Al₄Cu₂Fe [I4/mmm], cobalt incorporated on the copper sublattice (CoCu), 25% Co
functional: DFT-r2SCAN
average DOS within approximately ±0.4 eV of the Fermi level: 0.398 states/eV per atom
spin polarization near the Fermi level: -35.90 %
net spin magnetization integrated over the cell: 4.013 μB
largest local magnetic moment (spin contribution): 1.735 μB

ordered CdSe₀.₈Te₀.₂ [I4̄], neutral tellurium interstitial (Teᵢ), 30-atom cell
functional: DFT (LDA)
calculated energy gap between occupied and unoccupied states: 0.117 eV

Ca₅Mg [P4/mmm], (110) face, 5.6 Å film
functional: DFT (LDA)
remark: doubtful
average DOS within approximately ±0.2 eV of the Fermi level: 1.134 states/eV per atom

Ba₂BiKO₅ [Immm], nitrogen incorporated on the oxygen sublattice (NO) (next to 1 Bi), 1 in 20
functional: DD-RSH-CAM
calculated max. energy gap near E_F: 3.841 eV
calculated energy gap between occupied and unoccupied states: 3.841 eV
net spin magnetization integrated over the cell: 1 μB
largest local magnetic moment (spin contribution): 0.832 μB

AlLuNb₂O₈ [P1], neutral oxygen vacancy (VO) (site 8 of 8), 36-atom cell
functional: DFT-HSE06
average outward displacement of the defect's nearest neighbors: 0.017 Å
maximum host-atom displacement: 0.685 Å

Mo₄S₁₀Ta [Cm], neutral sulfur vacancy (VS) (site 7 of 10), 30-atom cell, from the pure elements
functional: rev-vdW-DF2
remark: doubtful: it includes the strain energy of another functional's geometry
formation enthalpy: 3.34 eV

B₄CaV [P6/mmm], (112̄0) face, 4.5 Å film
functional: DFT-r2SCAN
average distance from each atom to its closest neighbor: 1.970 Å
separation of the film's two opposite outermost atomic planes: 4.028 Å
min. internuclear distance: 1.668 Å

CdPb₂SnTe₄ [R3m], (112̄0) face, 4.5 Å film
functional: DFT-HSE06
ionization potential (IP): 5.26 eV

Ca₈Mg₂Rh [C2/m]
functional: PET-MAD-S 1.6 (machine-learned potential)
G_H: 11.71 GPa
VRH Young's modulus: 30.34 GPa
isotropic Poisson ratio (VRH): 0.296
longitudinal wave velocity of the polycrystalline aggregate: 4.369 km s⁻¹
transverse wave speed c_T in a polycrystalline solid: 2.353 km s⁻¹
Debye characteristic temperature from elastic data: 242.1 K

CHf₂N₂V [P3m1], titanium incorporated on the hafnium sublattice (Ti(Hf)) (next to 6 N), 1 in 8
functional: SevenNet-0 (machine-learned potential)
substitutional energy: -0.12 eV

Na3Ca2TaO6 [Fddd], S substituting for O (site 1 of 2), 1 in 12
functional: DFT-PBEsol
substitutional energy: 3.25 eV

Al₂CuHf [P4/mmm], neutral hafnium vacancy (VHf), 32-atom cell, from the pure elements
functional: DFT-r2SCAN
formation enthalpy: 2.65 eV